DFT results

formula  space group  case  method  remark  result
Fe  Im-3m  interstitial Cl, ferromagnetic, most stable site, Cl taken from Cl2 gas  PBEsol on rescaled RPBE geometries  not checked against measurements; the small cell strains the interstitial, raising its energy  energy of solution ΔE_sol (ZPE not included) 4.64 eV; ZPE-corrected solution energy (ZPE from RPBE) 4.69 eV
orthorhombic TiSi  Pnma, No. 62  substitutional W impurity at the Ti site  optB86b-vdW on r2SCAN geometries  not checked against measurements  W impurity formation energy, referenced to bulk W and bulk Ti 1.50 eV
added silver atom in amorphous SiO2 of normal density made by bond switching  -  charge state q = 0, lowest-energy site per supercell, averaged over supercells  r2SCAN  not checked against measurements; the glass is a bond-switching model  insertion energy relative to bulk Ag 2.63 eV; E_sol vs. isolated Ag atom -0.24 eV
an extra Rh atom in amorphous MgSiO3  -  charge +1, Fermi level at mid-gap, mean over cells' lowest sites  PBEsol on r2SCAN geometries  not checked against measurements; a learned potential made the glass; the glass settled further in some cells; this method may prefer other sites  insertion energy relative to bulk Rh 3.12 eV; E_sol vs. isolated Rh atom -3.55 eV